Within r²SCAN, the protactinium chromium boride PaCr₂B₆ in Immm is found to have an unscreened plasma energy of the conduction electrons of 3.62 eV, a minimum unscreened plasma energy over polarizations of 2.72 eV, a lowest volume plasmon energy Ep of 21.19 eV, a plasmonic quality factor −ε1/ε2 at 633 nm of 0.02, an opaque-surface solar absorptance α_sol of 42 % and a visible transmittance T_vis at a film thickness of 10 nm of 24 %.

Cu₄AuAl intermetallic in C2/m was studied in r²SCAN, where its unscreened plasma energy of the conduction electrons equals 8.20 eV, its minimum unscreened plasma energy over polarizations equals 8.14 eV, its plasmonic quality factor −ε1/ε2 at 633 nm equals 2.8, its opaque-surface solar absorptance α_sol equals 21 %, its visible transmittance T_vis at a film thickness of 10 nm equals 48 % and its width of the photon-energy range with hyperbolic dispersion equals 0.00 eV.

SrZn₁₁ intermetallic in I4₁/amd was studied in r²SCAN, where its unscreened plasma energy of the conduction electrons equals 4.21 eV, its minimum unscreened plasma energy over polarizations equals 3.88 eV, its lowest volume plasmon energy Ep equals 11.70 eV, its plasmonic quality factor −ε1/ε2 at 633 nm equals 0.38, its opaque-surface solar absorptance α_sol equals 29 % and its visible transmittance T_vis at a film thickness of 10 nm equals 9 %.

Within r²SCAN, La2RhB10 in Pbam is found to have an unscreened plasma energy of the conduction electrons of 2.97 eV, a minimum unscreened plasma energy over polarizations of 2.63 eV, a lowest volume plasmon energy Ep of 16.82 eV, an opaque-surface solar absorptance α_sol of 58 %, a visible transmittance T_vis at a film thickness of 10 nm of 36 % and a width of the photon-energy range with hyperbolic dispersion of 0.00 eV.

the yttrium ruthenium arsenide YRu₄As₁₂ in Im3̄ was studied in r²SCAN, where its unscreened plasma energy of the conduction electrons equals 1.57 eV, its lowest volume plasmon energy Ep equals 19.84 eV, its opaque-surface solar absorptance α_sol equals 54 %, its visible transmittance T_vis at a film thickness of 10 nm equals 24 % and its ⟨ε2^inter⟩ (800–2500 nm) equals 9.3.

Within r²SCAN, ScTiAu₄Ga₂ intermetallic in P4/mmm is found to have an unscreened plasma energy of the conduction electrons of 4.83 eV, a minimum unscreened plasma energy over polarizations of 4.71 eV, a lowest volume plasmon energy Ep of 12.66 eV, a plasmonic quality factor −ε1/ε2 at 633 nm of 0.39, an opaque-surface solar absorptance α_sol of 38 % and a visible transmittance T_vis at a film thickness of 10 nm of 26 %.

Within r²SCAN, CaPd4CuSn2 in R-3m is found to have an unscreened plasma energy of the conduction electrons of 5.94 eV, a minimum unscreened plasma energy over polarizations of 4.73 eV, a lowest volume plasmon energy Ep of 12.27 eV, a plasmonic quality factor −ε1/ε2 at 633 nm of 0.42, an opaque-surface solar absorptance α_sol of 35 % and a visible transmittance T_vis at a film thickness of 10 nm of 40 %.

the neodymium iron phosphide Nd₂Fe₁₂P₇ in P6̄ was studied in r²SCAN, where its unscreened plasma energy of the conduction electrons equals 0.94 eV, its lowest volume plasmon energy Ep equals 19.16 eV, its opaque-surface solar absorptance α_sol equals 46 %, its visible transmittance T_vis at a film thickness of 10 nm equals 25 % and its ⟨ε2^inter⟩ (800–2500 nm) equals 39.

Within r²SCAN, HfFeNi₄ intermetallic in F4̄3m is found to have an unscreened plasma energy of the conduction electrons of 2.90 eV, a lowest volume plasmon energy Ep of 9.48 eV, a plasmonic quality factor −ε1/ε2 at 633 nm of 0.56, an opaque-surface solar absorptance α_sol of 34 %, a visible transmittance T_vis at a film thickness of 10 nm of 24 % and a ⟨ε2^inter⟩ (800–2500 nm) of 67.

the zirconium tantalum nitride Zr₃Ta₃N in Fd3̄m was studied in r²SCAN, where its unscreened plasma energy of the conduction electrons equals 2.19 eV, its lowest volume plasmon energy Ep equals 19.81 eV, its plasmonic quality factor −ε1/ε2 at 633 nm equals 0.08, its opaque-surface solar absorptance α_sol equals 38 %, its visible transmittance T_vis at a film thickness of 10 nm equals 21 % and its ⟨ε2^inter⟩ (800–2500 nm) equals 53.

Within r²SCAN, TaVMo6 in P4/mmm is found to have an unscreened plasma energy of the conduction electrons of 7.20 eV, a lowest volume plasmon energy Ep of 11.08 eV, a plasmonic quality factor −ε1/ε2 at 633 nm of 0.01, an opaque-surface solar absorptance α_sol of 34 %, a visible transmittance T_vis at a film thickness of 10 nm of 14 % and a width of the photon-energy range with hyperbolic dispersion of 0.00 eV.

La₄CoZn intermetallic in F4̄3m was studied in r²SCAN, where its unscreened plasma energy of the conduction electrons equals 1.34 eV, its lowest volume plasmon energy Ep equals 10.16 eV, its plasmonic quality factor −ε1/ε2 at 633 nm equals 0.43, its opaque-surface solar absorptance α_sol equals 32 %, its visible transmittance T_vis at a film thickness of 10 nm equals 19 % and its ⟨ε2^inter⟩ (800–2500 nm) equals 63.

Within r²SCAN, the lanthanum palladium zinc silicide La₂PdZn₄Si₃ in P4̄m2 is found to have an unscreened plasma energy of the conduction electrons of 3.40 eV, a minimum unscreened plasma energy over polarizations of 2.15 eV, a lowest volume plasmon energy Ep of 13.99 eV, an opaque-surface solar absorptance α_sol of 45 %, a visible transmittance T_vis at a film thickness of 10 nm of 19 % and a width of the photon-energy range with hyperbolic dispersion of 0.00 eV.

Within r²SCAN, Pd₃Au₂Zn intermetallic in Cmmm is found to have an unscreened plasma energy of the conduction electrons of 5.79 eV, a minimum unscreened plasma energy over polarizations of 5.65 eV, a plasmonic quality factor −ε1/ε2 at 633 nm of 0.46, an opaque-surface solar absorptance α_sol of 36 %, a visible transmittance T_vis at a film thickness of 10 nm of 27 % and a width of the photon-energy range with hyperbolic dispersion of 0.00 eV.

YSc₃Zn₂ intermetallic in Pmc2₁ was studied in r²SCAN, where its unscreened plasma energy of the conduction electrons equals 1.49 eV, its minimum unscreened plasma energy over polarizations equals 1.43 eV, its lowest volume plasmon energy Ep equals 13.06 eV, its plasmonic quality factor −ε1/ε2 at 633 nm equals 0.27, its opaque-surface solar absorptance α_sol equals 42 % and its visible transmittance T_vis at a film thickness of 10 nm equals 29 %.

Within r²SCAN, Pd5SiSb in P4/mmm is found to have an unscreened plasma energy of the conduction electrons of 4.40 eV, a minimum unscreened plasma energy over polarizations of 4.28 eV, a lowest volume plasmon energy Ep of 16.17 eV, a plasmonic quality factor −ε1/ε2 at 633 nm of 0.33, an opaque-surface solar absorptance α_sol of 39 % and a visible transmittance T_vis at a film thickness of 10 nm of 28 %.